Computed values

MoO2Cl2 on a free-standing WSe2 monolayer, molecularly adsorbed at 0.66 per nm²
functional: r2SCAN+rVV10
shortest nonbonded Mo···Se distance between adsorbate Mo and surface Se: 3.72 Å
largest Δr(Mo–O) upon adsorption: 0.005 Å
largest Δr(Mo–Cl) upon adsorption: 0.003 Å